A neutral Ti-on-Ir antisite in cubic MgTiIrRh (space group F-43m) (32-atom cell, μ<sub>i</sub> = μ<sub>i</sub>(pure element)) was studied in SCAN+rVV10 (remark: doubtful: it includes the strain energy of another functional's geometry), where its defect formation energy equals 3.0 eV. Within hybrid DFT (HSE06), a neutral B interstitial in cubic Ir<sub>7</sub>In (space group Fm-3m) (32-atom simulation cell, Ir-rich chemical potentials) (remark: doubtful: it includes the strain energy of another functional's geometry) is found to have a defect formation energy of 0.5 eV. A neutral N vacancy (site 4 of 4) in HfZr6N7 (space group C2/m) (28-atom cell, from the pure elements) was studied in PET-OMAD-S (machine-learned potential), where its defect formation energy equals 3.1 eV. A neutral missing Se atom (site 2 of 3) in a sheet of HfSeTe (27-atom cell, μ<sub>i</sub> = μ<sub>i</sub>(pure element)) was studied in hybrid DFT (HSE06) (remark: doubtful: it includes the strain energy of another functional's geometry), where its defect formation energy equals 3.8 eV. A neutral Ni-on-Pd antisite in HfPdNiAl (space group P-6m2) (32-atom cell, from the pure elements) was studied in PET-OMat-S (machine-learned potential), where its defect formation energy equals 0.4 eV. Within BLYP, a neutral missing In atom in tetragonal Mg<sub>3</sub>ZnIn<sub>2</sub> (space group P4/mmm) (24-atom cell, μ<sub>i</sub> = μ<sub>i</sub>(pure element)) (remark: doubtful: it includes the strain energy of another functional's geometry) is found to have a defect formation energy of 0.2 eV. A neutral Sc-on-In antisite in Sc4In2AlN7 (space group C2/m) (42-atom cell, from the pure elements) was studied in DFT (r2SCAN), where its defect formation energy equals -4.7 eV. A neutral missing Ba atom (14-fold site) in orthorhombic Ba<sub>3</sub>Au (space group Cmcm) (24-atom simulation cell, Au-rich chemical potentials) was studied in r2SCAN+SOC (remark: doubtful: it includes the strain energy of another functional's geometry), where its defect formation energy equals 0.8 eV. A neutral missing C atom (site 1 of 2) in triclinic Hf<sub>8</sub>C<sub>3</sub>N<sub>3</sub> (space group P-1) (28-atom cell, μ<sub>i</sub> = μ<sub>i</sub>(pure element)) was studied in hybrid DFT (HSE06) (remark: doubtful: it includes the strain energy of another functional's geometry), where its defect formation energy equals 1.7 eV. A neutral Ru-on-Ta antisite in tetragonal TiTaRu<sub>6</sub> (space group P4/mmm) (32-atom cell, μ<sub>i</sub> = μ<sub>i</sub>(pure element)) was studied in r2SCAN+SOC, where its defect formation energy equals 0.9 eV. Within SOGGA, a neutral missing Br atom (6-fold site) in orthorhombic Rb<sub>2</sub>GeClBr<sub>3</sub> (space group Immm) (35-atom cell, μ<sub>i</sub> = μ<sub>i</sub>(pure element)) (remark: doubtful: it includes the strain energy of another functional's geometry) is found to have a defect formation energy of 3.0 eV. Within hybrid DFT (HSE06), a neutral La-on-Ga antisite (site 2 of 3) in tetragonal La<sub>2</sub>Ir<sub>3</sub>AgGa<sub>4</sub> (space group P-4m2) (30-atom cell, μ<sub>i</sub> = μ<sub>i</sub>(pure element)) (remark: doubtful: it includes the strain energy of another functional's geometry) is found to have a defect formation energy of 0.7 eV.